Formula, Space group, Case, Functional, Remark, Result
Y17Bi6GaO36, P1, (100) surface, r2SCAN meta-GGA, may be polar, surface energy γ 1.05 J/m2
ZnNi2SbO6, R3, -, r2SCAN meta-GGA, -, maximum local magnetic moment 1.56 μB; volume magnetization μ_0M 0.00 T; ferromagnetic stabilization energy relative to the lowest competing magnetic order -10 meV per magnetic atom
Dy3Au3Bi4, I-43d, -, r2SCAN meta-GGA, -, ρ_calc 12.40 g/cc; energy relative to competing phases 8 meV/atom
sulvanite-type Cu3NbTe4, -, -, r2SCANh, -, volume 26.6 Å³ per atom